compound & symmetry & system & method & remark & result \\
\hline
Ti$_6$VFe$_2$Pt$_3$N$_3$ & #12 & - & GGA-PBEsol & doubtful: it relaxed to a cell whose proportions differ from the given one's by over 8% & density of states within about 0.4 eV of the Fermi level 0.830 states/eV per atom; spin polarisation near the Fermi level 1.46 %; largest spin moment on one atom 0.660 μB; energy of mixing from Ti2VPtN and Ti2FePtN in the P4/mmm structure 0.639 meV/atom \\
HfWSi & #62 & - & vdW-DF3-opt1 & - & density of states within about 0.4 eV of the Fermi level 0.404 states/eV per atom \\
ordered Ba$_{0.5}$Sr$_{0.25}$Ca$_{0.25}$ & #216 & point defect $\mathrm{Zr_{Ca}}$, 1 of 8 replaced & HSE & - & density of states within about 0.4 eV of the Fermi level 1.181 states/eV per atom \\
Co2PtCu4Al3 & P3m1 & Zn substituting for Cu (site 4 of 4), 1 in 12 & r²SCAN+rVV10 & - & density of states within about 0.4 eV of the Fermi level 0.473 states/eV per atom; spin polarisation near the Fermi level -23.30 %; net spin moment of the cell 10.11 μB; largest spin moment on one atom 1.831 μB \\
Pt$_2$Al & #225 & point defect $\mathrm{Pd_{Pt}}$, 1 of 16 replaced & HSE & - & density of states within about 0.4 eV of the Fermi level 0.225 states/eV per atom \\
Pd$_9$Ag$_2$Sn & #123 & neutral point defect $\mathrm{V_{Pd}}$ (site 3 of 4), 24 atoms per supercell & r²SCAN & - & density of states within about 0.4 eV of the Fermi level 0.784 states/eV per atom \\
ScHfPd$_4$Ga$_2$ & #187 & point defect $\mathrm{W_{Hf}}$, 1 of 4 replaced & r²SCAN+SOC & - & density of states within about 0.4 eV of the Fermi level 0.509 states/eV per atom \\
SrPdP & #109 & point defect $\mathrm{B_{P}}$, 1 of 10 replaced & GGA-PBEsol & - & density of states within about 0.4 eV of the Fermi level 0.430 states/eV per atom \\